First-principles data

r2SCAN predicts that Ga3Al2BAsSb5 (P1) has a theoretical widest gap near the Fermi level of 0.273 eV and a theoretical gap between filled and empty levels of 0.273 eV.